Calculated properties

[SCAN] NiLi7 in No. 225: electronic DOS in a window of about ±0.2 eV centered on the Fermi energy = 0.412 states/eV per atom
[HSE03+SOC] CuZn3 in I4/mmm: electronic DOS in a window of about ±0.2 eV centered on the Fermi energy = 0.250 states/eV per atom, mean Fermi speed = 11.45 10⁵ m/s
[HISS] Mg2Sc6N in No. 225: electronic DOS in a window of about ±0.2 eV centered on the Fermi energy = 0.576 states/eV per atom, Hill-averaged shear modulus GH = 49.74 GPa, Young's modulus E in the Hill approximation = 119.3 GPa, elastic stiffness c11 = 107.7 GPa, elastic stiffness c12 = 45.51 GPa, elastic stiffness c44 = 68.18 GPa
[HSE06] Ni2Co3Pd in No. 187, (11-20)-plane biaxial strain: -1.5% (remark: doubtful: the run may have ended in a false, metastable or unconverged electronic or spin state): electronic DOS in a window of about ±0.2 eV centered on the Fermi energy = 0.362 states/eV per atom, degree of spin polarisation around EF = -33.01 %, largest atomic spin magnetic moment = 2.263 Bohr magnetons, energy relative to the unstrained structure = -159.9 meV atom⁻¹, average in-plane normal stress (+ tensile, − compressive) = 4.406 GPa
[optB86b-vdW] 1T-platinum ditelluride, uniaxial strain ε = -0.5% along [11-20]: electronic DOS in a window of about ±0.2 eV centered on the Fermi energy = 0.431 states/eV per atom, mean Fermi speed = 5.660 10⁵ m/s, energy relative to the unstrained structure = 0.240 meV atom⁻¹, uniaxial stress σ (positive in tension) = -0.520 GPa
[PBEsol] AgGa2Ge in No. 123: electronic DOS in a window of about ±0.2 eV centered on the Fermi energy = 0.358 states/eV per atom, Hill-averaged shear modulus GH = 8.96 GPa, Young's modulus E in the Hill approximation = 25.89 GPa, elastic stiffness c11 = 85.18 GPa, elastic stiffness c12 = 74.39 GPa, elastic stiffness c13 = 69.74 GPa
[optPBE-vdW] PtNO2F6 in No. 65: electronic DOS in a window of about ±0.2 eV centered on the Fermi energy = 0.716 states/eV per atom, degree of spin polarisation around EF = -74.69 %, largest atomic spin magnetic moment = 0.456 Bohr magnetons
[HSEsol+SOC] AuInSe4 in No. 12: electronic DOS in a window of about ±0.2 eV centered on the Fermi energy = 0.127 states/eV per atom
[PBEsol] Zr4Cr in R-3m: electronic DOS in a window of about ±0.2 eV centered on the Fermi energy = 1.097 states/eV per atom, Hill-averaged shear modulus GH = 36.30 GPa, Young's modulus E in the Hill approximation = 98.14 GPa, elastic stiffness c11 = 157.2 GPa, elastic stiffness c12 = 82.33 GPa, elastic stiffness c13 = 80.55 GPa
[HSE06] TaVGe in No. 189: electronic DOS in a window of about ±0.2 eV centered on the Fermi energy = 0.142 states/eV per atom, degree of spin polarisation around EF = -14.28 %, largest atomic spin magnetic moment = 1.674 Bohr magnetons
[AM05] ordered TaCuSiAs0.5P0.5 in No. 99, constrained to the Zr2Cu2Si2AsP lattice: electronic DOS in a window of about ±0.2 eV centered on the Fermi energy = 0.409 states/eV per atom
[LDA] FePdPt2 in No. 123, uniaxial strain ε = -1.5% along [110]: electronic DOS in a window of about ±0.2 eV centered on the Fermi energy = 1.212 states/eV per atom, largest atomic spin magnetic moment = 3.073 Bohr magnetons
[HSE06] ordered Ti2Ga0.5In0.5 in No. 187 (remark: doubtful: the k-mesh, or the interpolation on it, may be too coarse): electronic DOS in a window of about ±0.2 eV centered on the Fermi energy = 0.701 states/eV per atom
[HSE06] Mo2PtNi in No. 123 (remark: doubtful): electronic DOS in a window of about ±0.2 eV centered on the Fermi energy = 0.604 states/eV per atom, mean Fermi speed = 3.787 10⁵ m/s
[LDA] Ca4AuZn in No. 123: electronic DOS in a window of about ±0.2 eV centered on the Fermi energy = 0.843 states/eV per atom
[LAK] AgSnF6 in No. 2, (001)-plane biaxial strain: +1.5%: electronic DOS in a window of about ±0.2 eV centered on the Fermi energy = 0.610 states/eV per atom
[PBEsol] ScHfIrRh in No. 216: electronic DOS in a window of about ±0.2 eV centered on the Fermi energy = 0.635 states/eV per atom, mean Fermi speed = 5.051 10⁵ m/s, Drude ħω_p (rms average over x, y and z) = 5.508 eV, product of resistivity and electron mean free path, averaged over directions = 9.768 10⁻¹⁶ Ω m²
[r2SCAN] TaRh2Al3 in No. 99, constrained to the TaAg2Al3 lattice (remark: doubtful: a control may not isolate what it is meant to, or may not be quite as described): electronic DOS in a window of about ±0.2 eV centered on the Fermi energy = 0.430 states/eV per atom, Drude ħω_p (rms average over x, y and z) = 3.996 eV, bare in-plane plasma frequency ωp,ab = 3.912 eV, c-axis unscreened plasma energy = 4.159 eV, product of resistivity and electron mean free path, averaged over directions = 16.52 10⁻¹⁶ Ω m², ρλ figure of merit for basal-plane transport = 16.07 10⁻¹⁶ Ω m²
[BLYP] HfNbRh6 in No. 123: electronic DOS in a window of about ±0.2 eV centered on the Fermi energy = 0.768 states/eV per atom
[r2SCAN] Sr3YO in No. 221: electronic DOS in a window of about ±0.2 eV centered on the Fermi energy = 1.159 states/eV per atom
[r²SCAN+SOC] ordered ZrS0.5Se0.5Te in No. 156: electronic DOS in a window of about ±0.2 eV centered on the Fermi energy = 0.404 states/eV per atom
[r²SCAN+rVV10] D019 WCo3 in No. 194, (0001)-plane biaxial strain: -1%: electronic DOS in a window of about ±0.2 eV centered on the Fermi energy = 0.595 states/eV per atom, degree of spin polarisation around EF = 17.49 %, largest atomic spin magnetic moment = 0.705 Bohr magnetons, energy relative to the unstrained structure = 4.697 meV atom⁻¹, average in-plane normal stress (+ tensile, − compressive) = -6.965 GPa
[mBEEF] φ-AgIn2 in No. 140: electronic DOS in a window of about ±0.2 eV centered on the Fermi energy = 0.383 states/eV per atom
[TPSS] Ti2Nb3 in No. 166: electronic DOS in a window of about ±0.2 eV centered on the Fermi energy = 1.523 states/eV per atom
[r2SCAN] tantalum monoboride in No. 63, (001)-plane biaxial strain: +1.6%: electronic DOS in a window of about ±0.2 eV centered on the Fermi energy = 0.215 states/eV per atom, mean Fermi speed = 6.532 10⁵ m/s, energy relative to the unstrained structure = 10.60 meV atom⁻¹, average in-plane normal stress (+ tensile, − compressive) = 9.171 GPa
[HSE12s] TiNb2Mo3 in No. 38: electronic DOS in a window of about ±0.2 eV centered on the Fermi energy = 0.836 states/eV per atom
[r²SCAN+rVV10] ordered In2S1.5Se0.5Te in No. 160: electronic DOS in a window of about ±0.2 eV centered on the Fermi energy = 0.136 states/eV per atom
[HSE06] Al2Ru in No. 123: electronic DOS in a window of about ±0.2 eV centered on the Fermi energy = 0.139 states/eV per atom
[LDA] HfTaN2 in No. 164: electronic DOS in a window of about ±0.2 eV centered on the Fermi energy = 0.398 states/eV per atom, mean Fermi speed = 4.996 10⁵ m/s
[PBEsol] PtPdNi2Si2 in No. 156: electronic DOS in a window of about ±0.2 eV centered on the Fermi energy = 0.413 states/eV per atom, Drude ħω_p (rms average over x, y and z) = 5.375 eV, bare in-plane plasma frequency ωp,ab = 5.460 eV, c-axis unscreened plasma energy = 5.201 eV, product of resistivity and electron mean free path, averaged over directions = 11.03 10⁻¹⁶ Ω m², ρλ figure of merit for basal-plane transport = 11.24 10⁻¹⁶ Ω m²
[LAK] Cu3Au-type Ni3Sn: electronic DOS in a window of about ±0.2 eV centered on the Fermi energy = 0.728 states/eV per atom, mean Fermi speed = 1.423 10⁵ m/s
[r2SCAN] La2RuPd in Fm-3m: electronic DOS in a window of about ±0.2 eV centered on the Fermi energy = 0.591 states/eV per atom, mean Fermi speed = 3.790 10⁵ m/s, Drude ħω_p (rms average over x, y and z) = 3.392 eV, product of resistivity and electron mean free path, averaged over directions = 20.64 10⁻¹⁶ Ω m²